Computed values

| compound | space group | system | measured | functional | remark | result |
|---|---|---|---|---|---|---|
| α-V2O5 | Pmmn | (1 0 0) facet, slab thickness = 3.5 Å | bulk V2O5 (Pmmn): band gap = 2.34 eV | HISS | - | calculated bandgap 4.80 eV |
| In4HgP4S | R3m | As_S, substituted fraction x = 1/4 | - | PBEsol | doubtful | total magnetization of the cell 0.481 μ_B; maximum local spin moment 0.102 μ_B |